Calculated properties

Crystal & Space group & Case & Functional & Remark & Engineering shear strain γ_m corresponding to the stress maximum [%] \\
\hline
Co & Fm-3m & in shear on (111) along [-1-12], other stresses relaxed & r2SCAN & not checked against measurements; the functionals may not fail in the same way; in PBEsol an instability sets in before the peak & 18.6 \\